Computed values

According to HSE06, the point defect P_O in bixbyite In₂O₃ (space group Ia3̄) (charge +2, spin 1/2, about C1 symmetry, nucleus: O with 1 P at 1.61 Å and 2 In at 2.25 to 2.26 Å, 1.61 Å from the atom with the most spin) (remark: this charge is never the stable one) has a principal ¹⁷O hyperfine value (smallest in size) of 6.96 MHz, a principal ¹⁷O hyperfine value (middle in size) of 7.70 MHz, a principal ¹⁷O hyperfine value (largest in size) of -48.1 MHz and a core-polarization part of the isotropic ¹⁷O hyperfine coupling of 15.2 MHz.
According to HSE06, F on O's site next to N on O's site in MgO (space group Fm-3m) (charge +1, spin 1/2, about C2 symmetry, nucleus: O with 6 Mg at 2.09 to 2.12 Å, 2.97 Å from the atom with the most spin, mean of 2 alike) has a principal ¹⁷O hyperfine value (smallest in size) of -1.73 MHz, a principal ¹⁷O hyperfine value (middle in size) of -1.74 MHz, a principal ¹⁷O hyperfine value (largest in size) of -16.0 MHz and a core-polarization part of the isotropic ¹⁷O hyperfine coupling of 3.74 MHz.
According to HSE06, C on O's site next to N on O's site in monoclinic ZrO2 (space group P21/c) (charge +2, spin 1/2, on the O site with 3 Zr at a mean 2.09 Å and the O site with 3 Zr at a mean 2.09 Å, about C1 symmetry, nucleus: O with 4 Zr at 2.12 to 2.37 Å, 3.53 Å from the atom with the most spin) has a principal ¹⁷O hyperfine value (smallest in size) of -3.56 MHz, a principal ¹⁷O hyperfine value (middle in size) of -3.61 MHz, a principal ¹⁷O hyperfine value (largest in size) of -8.24 MHz and a core-polarization part of the isotropic ¹⁷O hyperfine coupling of 1.04 MHz.
At the HSE06 level, C_O–La_Hf in ferroelectric orthorhombic HfO₂ (charge 0, spin 1/2, on the O site with 4 Hf at a mean 2.18 Å, about C1 symmetry, nucleus: O with 1 C at 1.41 Å and 3 Hf at 2.27 to 2.32 Å, 1.41 Å from the atom with the most spin) (remark: the electron may be partly the host's own) shows a principal ¹⁷O hyperfine value (smallest in size) of 6.72 MHz, a principal ¹⁷O hyperfine value (middle in size) of 7.97 MHz, a principal ¹⁷O hyperfine value (largest in size) of -59.8 MHz and a core-polarization part of the isotropic ¹⁷O hyperfine coupling of 18.2 MHz.
According to HSE06, Y_Al–Oᵢ in α-Al₂O₃ (charge +1, spin 1/2, about C1 symmetry, nucleus: O with 1 O at 1.32 Å, 1 Al at 1.79 Å and 1 Y at 2.45 Å, part of the defect and with the most spin) has a principal ¹⁷O hyperfine value (smallest in size) of 53.1 MHz, a principal ¹⁷O hyperfine value (middle in size) of 54.3 MHz, a principal ¹⁷O hyperfine value (largest in size) of -226 MHz and a core-polarization part of the isotropic ¹⁷O hyperfine coupling of 77.3 MHz.
According to HSE06, La_Hf–Ta_Hf in HfO₄Zr (space group Pc) (polar orthorhombic phase, Hf and Zr in alternate (001) planes, charge -1, spin 1/2, about C1 symmetry, nucleus: O with 1 Ta at 2.09 Å, 2 Zr at 2.13 to 2.26 Å and 1 Hf at 2.27 Å, 2.09 Å from the atom with the most spin) has a principal ¹⁷O hyperfine value (smallest in size) of -2.68 MHz, a principal ¹⁷O hyperfine value (middle in size) of 4.01 MHz, a principal ¹⁷O hyperfine value (largest in size) of 5.64 MHz and a core-polarization part of the isotropic ¹⁷O hyperfine coupling of 0.21 MHz.
At the HSE06 level, Cu_Zn–Mg_Zn in wurtzite OZn (charge 0, spin 1/2, about C1 symmetry, nucleus: O with 1 Mg at 1.95 Å, 1 Cu at 1.97 Å and 2 Zn at 1.97 to 1.98 Å, 1.97 Å from the atom with the most spin) shows a principal ¹⁷O hyperfine value (smallest in size) of -4.09 MHz, a principal ¹⁷O hyperfine value (middle in size) of -4.66 MHz, a principal ¹⁷O hyperfine value (largest in size) of -27.0 MHz and a core-polarization part of the isotropic ¹⁷O hyperfine coupling of 5.57 MHz.
According to HSE06, Ni on Hf's site in HfSiO4 (space group I41/amd) (charge -1, spin 3/2, about Cs symmetry, nucleus: O with 1 Si at 1.62 Å, 1 Ni at 1.99 Å and 1 Hf at 2.20 Å, 1.99 Å from the atom with the most spin) has a principal ¹⁷O hyperfine value (smallest in size) of -20.8 MHz, a principal ¹⁷O hyperfine value (middle in size) of -21.1 MHz, a principal ¹⁷O hyperfine value (largest in size) of -36.3 MHz and a core-polarization part of the isotropic ¹⁷O hyperfine coupling of 3.32 MHz.
At the HSE06 level, the point defect Cr_Ti in rutile (O₂Ti) (charge 0, spin 1, about C2 symmetry, nucleus: O with 1 Cr at 1.76 Å and 2 Ti at 2.09 Å, 1.76 Å from the atom with the most spin) shows a principal ¹⁷O hyperfine value (smallest in size) of 5.18 MHz, a principal ¹⁷O hyperfine value (middle in size) of -7.12 MHz, a principal ¹⁷O hyperfine value (largest in size) of 29.5 MHz and a core-polarization part of the isotropic ¹⁷O hyperfine coupling of -8.12 MHz.
According to HSE06, S_O–Zr_Si in alpha-quartz O₂Si (charge +1, spin 1/2, about C1 symmetry, nucleus: O with 2 Si at 1.61 to 1.62 Å, 3.24 Å from the atom with the most spin) has a principal ¹⁷O hyperfine value (smallest in size) of -5.28 MHz, a principal ¹⁷O hyperfine value (middle in size) of -5.30 MHz, a principal ¹⁷O hyperfine value (largest in size) of -11.7 MHz and a core-polarization part of the isotropic ¹⁷O hyperfine coupling of 1.46 MHz.
According to HSE06, F_O–Zr_Y in cubic O₃Y₂ (space group Ia3̄) (charge +1, spin 1/2, on the Y site with 6 O at a mean 2.28 Å, about C1 symmetry, nucleus: O with 1 Zr at 2.06 Å and 3 Y at 2.27 to 2.33 Å, 2.06 Å from the atom with the most spin) has a principal ¹⁷O hyperfine value (smallest in size) of -5.05 MHz, a principal ¹⁷O hyperfine value (middle in size) of -5.43 MHz, a principal ¹⁷O hyperfine value (largest in size) of -23.0 MHz and a core-polarization part of the isotropic ¹⁷O hyperfine coupling of 3.53 MHz.
According to HSE06, the point defect Ti_Ge in α-quartz GeO₂ (space group P3₁21) (charge +1, spin 1/2, about C1 symmetry, nucleus: O with 1 Ge at 1.85 Å and 1 Ti at 1.99 Å, with the most spin) (remark: a lower, rearranged state exists) has a principal ¹⁷O hyperfine value (smallest in size) of 80.1 MHz, a principal ¹⁷O hyperfine value (middle in size) of 81.7 MHz, a principal ¹⁷O hyperfine value (largest in size) of -308 MHz and a core-polarization part of the isotropic ¹⁷O hyperfine coupling of 111 MHz.
According to HSE06, the point defect Y_Zr in zircon-type O₄SiZr (charge +1, spin 1, about C1 symmetry, nucleus: O with 1 Si at 1.60 Å, 1 Zr at 2.17 Å and 1 Y at 2.34 Å, 3.15 Å from the atom with the most spin) has a principal ¹⁷O hyperfine value (smallest in size) of 4.15 MHz, a principal ¹⁷O hyperfine value (middle in size) of 4.29 MHz, a principal ¹⁷O hyperfine value (largest in size) of -13.9 MHz and a core-polarization part of the isotropic ¹⁷O hyperfine coupling of 4.99 MHz.
According to HSE06, the point defect Rh_Sn in rutile O₂Sn (charge 0, spin 1/2, about D2h symmetry, nucleus: O with 1 Rh at 1.97 Å and 2 Sn at 2.10 Å, 1.97 Å from the atom with the most spin, mean of 2 alike) has a principal ¹⁷O hyperfine value (smallest in size) of 7.51 MHz, a principal ¹⁷O hyperfine value (middle in size) of 9.34 MHz, a principal ¹⁷O hyperfine value (largest in size) of -42.3 MHz and a core-polarization part of the isotropic ¹⁷O hyperfine coupling of 13.3 MHz.
According to HSE06, O_As–Si_Ga in cubic AsGa (charge +1, spin 1/2, about C1 symmetry, nucleus: O with 1 Si at 1.62 Å and 1 Ga at 1.98 Å, part of the defect, 3.08 Å from the atom with the most spin) (remark: this charge is never the stable one) has a principal ¹⁷O hyperfine value (smallest in size) of -83.2 MHz, a principal ¹⁷O hyperfine value (middle in size) of -83.4 MHz, a principal ¹⁷O hyperfine value (largest in size) of -96.7 MHz and a core-polarization part of the isotropic ¹⁷O hyperfine coupling of 1.86 MHz.